## gas-phase dissociative attachment (e + As(NH<sub>2</sub>)<sub>2</sub> → NH<sub>2</sub>⁻ + As(NH<sub>2</sub>))
r2SCAN-D4//ωB97X-D3(BJ) results
remark: not checked against measurements; a ground state's spin is unsure
thermochemical threshold at 0 K: 2.18 eV